Calculations on TiIrRhPt [Pmmm] with SOGGA yield a cell volume per atom of 14.0 Å3/atom. With DFT (PBEsol), we obtain for GaAl3N4 [R3m] (+1% biaxial strain parallel to (0001)) a cell volume per atom of 10.9 Å3/atom. With SCAN, we obtain for GaAlN2 [R3m] a cell volume per atom of 10.9 Å3/atom. With SCAN+rVV10, we obtain for AlSi3C3N [Pm] a cell volume per atom of 10.3 Å3/atom. With rVV10, we obtain for alpha-NSe (pressure: 2 GPa) a cell volume per atom of 17.0 Å3/atom. With SevenNet-l3i5+D3(BJ) (machine-learned potential), we obtain for Ge4SF6 [R3] (pressure: 4.5 GPa) (remark: doubtful: it relaxed to a cell whose proportions differ from the given one's by over 8%) a cell volume per atom of 15.2 Å3/atom. Calculations on LiYSeTe [R3m] with rev-vdW-DF2 yield a cell volume per atom of 25.4 Å3/atom. Calculations on InBSb2 [P-4m2] (-0.8% uniaxial strain along [001]) with DFT (PBEsol) yield a cell volume per atom of 25.3 Å3/atom.